[r2SCAN+rVV10] orthorhombic S₃Sb₂, +2.25% [001]/[010] shear strain: electron band mass = 0.40 m0
[r2SCAN+rVV10] SiSSe (Ima2): electron band mass = 0.88 m0
[r2SCAN+D3(BJ)] BrC₇F₄N (Pna2₁, #33): electron band mass = 3.15 m0
[DFT-LDA] InPTeZn (R3m, #160): electron band mass = 0.06 m0
[TASK] BaGe3O4 (P-62c): electron band mass = 0.62 m0
[MS0] Li2RaPbSe4 (I-42m): electron band mass = 0.45 m0
[HSE12] 1T-HfS₂ (P3̄m1, #164), uniaxial [0001] strain of -1%: electron band mass = 0.59 m0
[GGA-PBEsol] GeLi₂RaSe₄ (I4̄2m, #121): electron band mass = 0.39 m0
[GGA-PBEsol] Ag₅ClSe₂ (C2/m, #12), (001) biaxial strain, ε = +1.6% (remark: doubtful: it relaxed to a cell whose proportions differ from the given one's by over 8%): electron band mass = 0.21 m0
[GGA-PBEsol] H₆Mg₂Ru (Fm3̄m, #225), uniaxial [111] strain of +1%: electron band mass = 0.71 m0
[TASK] HT-CuCN (R3m), on the lattice of AgCN: electron band mass = 0.75 m0
[HSE06 hybrid DFT] wurtzite TeZn, +3% (112̄0) biaxial strain, out-of-plane dimension fixed: electron band mass = 0.11 m0 [measured: unstrained TeZn (F-43m): electron mass = 0.12 m_e (average weighted mass)]
[HSE06 hybrid DFT] Al₅As₄InP₂ (P3m1, #156), uniaxial [11̄00] strain of +2%: electron band mass = 0.33 m0
[mBJ] wolframite-type MgO₄W (P2/c, #13), uniaxial [100] strain of +1.5%: electron band mass = 3.23 m0
[GLLB-SC] wurtzite AlN (P63mc), +2.25% shear strain between [11-20] and [1-100]: electron band mass = 0.32 m0
[BEEF-vdW] C₇H₈N₄Te (P2₁, #4) (remark: doubtful): electron band mass = 5.90 m0
[DFT-LDA] ordered NaSe₀.₅S₀.₅ (P6₃mc, #186), (101̄0) biaxial strain, ε = -1.6%: electron band mass = 0.34 m0
[GGA-PBEsol] Al₅As₄Bi (I4̄, #82) (remark: doubtful): electron band mass = 0.31 m0
[HSE06 hybrid DFT] Sc2S3 (Fddd), at 1 GPa (remark: doubtful): electron band mass = 0.44 m0
[rev-vdW-DF2] C₁₄H₄Se₁₂ (P2₁, #4) (remark: doubtful): electron band mass = 5.16 m0
[HSE06 hybrid DFT] S₂SeSnZn₂ (C2/m, #12): electron band mass = 0.52 m0
[mBEEF] InSbF6 (R-3): electron band mass = 0.86 m0
[r2SCAN meta-GGA] CO₈Rb₃V (Cm, #8): electron band mass = 6.21 m0
[vdW-DF] AuBa₂BrS₂ (R3̄m, #166): electron band mass = 0.63 m0
[HSE06 hybrid DFT] CdCN2 (R-3m), -2.4% biaxial strain in the (0001) plane: electron band mass = 0.66 m0
[r2SCAN meta-GGA] ordered ZnS₀.₂₅Se₀.₇₅ (Amm2, #38): electron band mass = 0.14 m0
[GGA-PBEsol] LuWN3 (C2/m) (remark: doubtful: the gap is so narrow that the bands may be inverted): electron band mass = 0.37 m0
[DFT-LDA] C₈H₁₂O₄ (P1̄, #2), under 2 GPa: electron band mass = 3.98 m0
[r2SCAN meta-GGA] Ba₃C₃N₃Rh (P6₃/m, #176): electron band mass = 0.72 m0
[GGA-PBEsol] ordered Rb₁.₅Cs₀.₅AgBi (Pm, #6): electron band mass = 0.17 m0
[rev-vdW-DF2] 2H-WSe2 (P63/mmc): electron band mass = 0.48 m0
[GGA-PBEsol] tetragonal O₃SnSr, (001) biaxial strain, ε = -1.5%: electron band mass = 0.30 m0